Calculated properties

crystal	symmetry	theory	remark	result
Ti2VAlC2	P3m1	MACE-MPA-0 (machine-learned potential)	-	volume per atom 12.1 Å^3/atom
YSeO3F	P21/m	DFT-r2SCAN	without LO-TO splitting	highest phonon wavenumber at q = 0 (without LO–TO splitting) 866 1/cm